First-principles data

According to DFT-r2SCAN, CeIrGeO (P4/nmm) has an area fraction of {001} facets in the Wulff shape of 4.6 %.
According to DFT-r2SCAN, Sr3Fe2O4Cl2 (I4/mmm) has an area fraction of {001} facets in the Wulff shape of 71.1 %.
At the DFT-r2SCAN level, K3Nb(O2)4 (I-42m) shows an area fraction of {001} facets in the Wulff shape of 8 %.
At the r2SCAN+rVV10 level, K4HfTe4 (P42/nmc) (face: (0 0 1)) shows an area fraction of {001} facets in the Wulff shape of 2.4 %.
According to DFT-PBEsol, Nb3Se4 (P63/m) (face: (0 0 1)) has an area fraction of {001} facets in the Wulff shape of 0.0 %.
According to r2SCAN+rVV10, Sr2CuO4 (I4/mmm) (remark: with most of the surface rearranged) has an area fraction of {001} facets in the Wulff shape of 33 %.
According to DFT-r2SCAN, MgZnTe2 (P-4m2) (face: (0 0 1)) has an area fraction of {001} facets in the Wulff shape of 5 %.
According to DFT-r2SCAN, AlTiN2 (P4/mmm) has an area fraction of {001} facets in the Wulff shape of 21.9 %.
At the DFT-r2SCAN level, trirutile copper(II) tantalate shows an area fraction of {001} facets in the Wulff shape of 0.1 %.
According to DFT-r2SCAN, LaIr2Ga2 (P4/nmm) (face: (0 0 1)) has an area fraction of {001} facets in the Wulff shape of 2.5 %.
At the DFT-r2SCAN level, InTi3N2 (P63/mmc) (face: (0 0 1)) shows an area fraction of {001} facets in the Wulff shape of 15 %.
At the r2SCAN+rVV10 level, Ga4AsSe3 (I4/mmm) (remark: with most of the surface rearranged) shows an area fraction of {001} facets in the Wulff shape of 15 %.
According to DFT-r2SCAN, Ba3U2N6 (I4/mmm) (remark: with most of the surface rearranged) has an area fraction of {001} facets in the Wulff shape of 14.8 %.
According to r2SCAN+rVV10, stannite-type Cu2ZnGeTe4 has an area fraction of {001} facets in the Wulff shape of 9.6 %.
At the DFT-r2SCAN level, Zr4VNi4P4 (I4/m) shows an area fraction of {001} facets in the Wulff shape of 3.3 %.
At the DFT-PBEsol level, LiCoSn4 (I4/mcm) (face: (0 0 1)) shows an area fraction of {001} facets in the Wulff shape of 14.7 %.